Calculations on MnCu2O5 [C2/m, No. 12] with r²SCAN+U yield a net magnetic moment of 0.0 μB per atom. Calculations on Y2Co2Ru [C2/c] with r2SCAN yield a net magnetic moment of 0.6 μB per atom. Calculations on V3Co2Ga2 [R-3m] with r2SCAN yield a net magnetic moment of 0.0 μB per atom. With r2SCAN, we obtain for AcHg2F8 [I422] a net magnetic moment of 0.1 μB per atom. With r2SCAN, we obtain for SnNi6Cr [P4/mmm, No. 123] a net magnetic moment of 0.3 μB per atom. Calculations on Fr2YbF4 [I4/mmm] with r2SCAN yield a net magnetic moment of 0.0 μB per atom. Calculations on W2CrYO8 [P2/c, No. 13] with r²SCAN+U yield a net magnetic moment of 0.4 μB per atom. With r2SCAN, we obtain for NbVFe2 [P4/mmm] a net magnetic moment of 0.6 μB per atom. With r²SCAN+U, we obtain for CoAgCaF6 [Cc, No. 9] a net magnetic moment of 0.0 μB per atom. With r²SCAN+rVV10, we obtain for PdNaCl4 [P21/c, No. 14] a net magnetic moment of 0.0 μB per atom. With r2SCAN, we obtain for Nb2O2F3 [C2/c, No. 15] a net magnetic moment of 0.0 μB per atom. Calculations on VHfF6 [Fm-3m, No. 225] with r²SCAN+U yield a net magnetic moment of 0.0 μB per atom. With r2SCAN, we obtain for CoZr2Ge [P21/m, No. 11] a net magnetic moment of 0.0 μB per atom. With r²SCAN+rVV10, we obtain for Ce3CaRb3Se8 [R-3m, No. 166] a net magnetic moment of 0.1 μB per atom. Calculations on PtCoFe [I4mm, No. 107] with r2SCAN yield a net magnetic moment of 1.8 μB per atom. With r²SCAN+U, we obtain for KAg2UCl8 [P-1] a net magnetic moment of 0.1 μB per atom.